With r2SCAN+rVV10, we obtain for a film of F-43m GaN (110) on Fm-3m PbSe (110) a work of separation of 1.26 J/m², a shortest distance across of 2.43 Å and an interface dipole of 0.62 eV.
With r2SCAN+rVV10, we obtain for a film of I4/mcm CuAl2 (101) on P4_2/mcm AgTaF6 (001) (remark: this method failed a lab check: work of separation) a work of separation of 1.01 J/m².
With r2SCAN+rVV10, we obtain for R-3c Fe2O3(01-12) on Fm-3m ZrO2(110) a work of separation of 1.84 J/m², a shortest distance across of 1.89 Å and an interface dipole of 0.96 eV.
Calculations on the Ag (001)–α-MoB-type WB (110) interface with r2SCAN+rVV10 yield a work of separation of 2.17 J/m², a work of adhesion (at most twice the metal's surface energy) of 2.17 J/m², a contact angle of 47 degrees and a spacing of 2.03 Å.